First-principles data

## ScHfN in P3m1, (11-20) surface, 4.8 Å film
optB88-vdW results
density of states within about 0.2 eV of the Fermi energy: 1.173 states/eV per atom

## triclinic Cs₄Au₂Cu₂TeSe₂S in P1
DFT (PBEsol) results
remark: doubtful: it relaxed to a cell whose proportions differ from the given one's by over 8%
V/N: 37.5 A^3/atom